First-principles data

Q: What does r2SCAN+D3(BJ)-ATM give for niobium-site zinc (ZnNb) in rhombohedral KNbO3 [R3m] (1 in every 7 substituted)?
A: The total spin magnetic moment of the cell is 3 μ_B and the maximum site-projected spin moment is 0.206 μ_B.

Q: What does hybrid DFT (HSE06) give for neutral antisite platinum on the gold sublattice (PtAu) in Au1 Ba1 Mg2 Pt1 [I4mm] (supercell size: 25 atoms)?
A: The average DOS within approximately ±0.4 eV of the Fermi level is 0.343 states/eV per atom.

Q: What does DFT-PBEsol give for a (100) slab of Ag8 Au3 (film thickness ~9 Å, {510}-oriented with respect to the parent cubic axes, Zn in place of the outermost Ag)?
A: The average DOS within approximately ±0.2 eV of the Fermi level is 0.291 states/eV per atom.

Task: estimate the HSE12 result for Li2 Na2 O4 Sn1 [P-1].
Answer: photon energy at which the absorption coefficient reaches 10 μm⁻¹ 5.446 eV, R(589 nm) 6.187 %, n(589 nm) 1.662, k at 589 nm 0.000, n(193 nm) 1.905 and k at 193 nm 0.284

Task: estimate the rVV10 result for an ultrathin sheet of Ge1 S1 Se1 [Pmm2] (2 monolayers).
Answer: average DOS within approximately ±0.2 eV of the Fermi level 0.108 states/eV per atom

Task: estimate the r2SCAN+D3(BJ)-ATM result for a neutral indium vacancy defect (VIn) (site 4 of 4) in Al1 Ga2 In4 P7 [R3m] (42-atom supercell, referenced to the pure elements).
Answer: formation energy 4.38 eV

Task: estimate the PET-OMAD-S (machine-learned potential) result for a (111)-oriented Ga2 Mg6 N1 surface [Fm-3m] (film 9.9 angstroms in thickness).
Answer: surface energy per unit area 0.68 J/m^2

Q: What does DFT (r2SCAN) give for a neutral gold vacancy defect (VAu) in Au1 Li7 N2 [Cmmm] (supercell size: 40 atoms) (remark: doubtful: the moment doesn't fit the electron count, so bands are partly filled on this k-mesh)?
A: The total spin magnetic moment of the cell is 0.852 μ_B and the maximum site-projected spin moment is 0.020 μ_B.

Task: estimate the HISS result for a (110)-oriented Al2 Co3 Cu1 surface [P4mm] (film 7.9 angstroms in thickness).
Answer: average DOS within approximately ±0.2 eV of the Fermi level 0.233 states/eV per atom, DOS spin polarization near EF 8.82 % and maximum site-projected spin moment 1.884 μ_B

Q: What does DFT (r2SCAN) give for La1 Lu3 O6 [Cm]?
A: The formation energy per atom is -3.74 eV/atom.

Q: What does LAK give for Ag6SbAsO8 [P23] (remark: doubtful: the cell and its end members may not have kept one structure)?
A: The enthalpy of mixing ΔH_mix from the P-43n end members Ag3AsO4 and Ag3SbO4 is 4.051 meV per atom.

Task: estimate the r2SCAN+rVV10 result for a (101)-oriented Co1 Nb2 surface [I4/mcm] (film 7.7 angstroms in thickness).
Answer: computed band gap 0.00 eV

Task: estimate the DFT (r2SCAN) result for Hf5 Pd3 [P4/mmm].
Answer: average DOS within approximately ±0.2 eV of the Fermi level 0.733 states/eV per atom

Q: What does MACE-MPA-0+D3(BJ) (machine-learned potential) give for Ag1 Se2 Y1 [P-3m1]?
A: The mean atomic volume is 23.4 Å3/atom.

Q: What does r2SCAN+rVV10 give for indium-site selenium (SeIn) in Bi2Te3-type In2Te3 [R-3m] (1 in every 14 substituted)?
A: The ΔE_sub is 1.30 eV.

Task: estimate the BEEF-vdW result for Co3 Ru1 [P-6m2].
Answer: average DOS within approximately ±0.4 eV of the Fermi level 1.172 states/eV per atom, DOS spin polarization near EF -22.96 % and maximum site-projected spin moment 1.687 μ_B